{"formula": "In2GaAlTe4", "sg": "I-42m", "xc": "DFT-HSE06", "calculated band gap [eV]": 0.25}
{"formula": "MgPd2As", "case": "slab model of the (001) surface, about 8 Å thick (on the ordered crystal's own axes)", "xc": "DFT (LDA)", "work function [eV]": 4.78}